| Formula | System | Method | Remark | Result |
|---|---|---|---|---|
| clean Cu(100) | surface Cu atom (bonded to 8 Cu, and to N of the adsorbate; 0.2 Å above the adsorbate-free surface's top heavy atom; one of 3 alike) beside the adsorbed product of the step Ti(NMe2)4 → Ti(NMe2)3* + NMe2*, adsorbate coverage of 0.99 per nm² | r2SCAN ΔSCF on r2SCAN+rVV10 geometries | its lab check passed, but had no case like this; the product may have lower forms | Cu 2p3/2 core-level binding energy relative to E_F (calibrated against one experimental peak) 932.37 eV; binding energy offset of the copper 2p3/2 photoemission peak from the substrate's own peak -0.43 eV; Cu 2p3/2 initial-state shift vs. the substrate line -0.38 eV; Cu 2p3/2 core-level shift from the substrate line (final-state part only) -0.05 eV |
| bare Cu2O(111) | surface Cu atom (bonded to 2 O; 1.1 Å below the adsorbate-free surface's top heavy atom; one of 2 alike) beside reacted AlMe3 (split into CH3Al (on O), CH3 (on O) and CH3CuO (with CuO from the slab, with no bond to the surface)), coverage 0.81 per nm² | r2SCAN ΔSCF on r2SCAN+rVV10 geometries | its lab check passed, but had no case like this; another termination may be more stable; the surface is metastable, as it has a lower form; includes a rearrangement of the slab; its calibration, in a metal, may not carry over; other products may be lower; less sure for a transition metal in a compound | Cu 2p3/2 binding energy (referenced to the vacuum level of the adsorbate-free surface, calibrated to one measured line) 937.53 eV |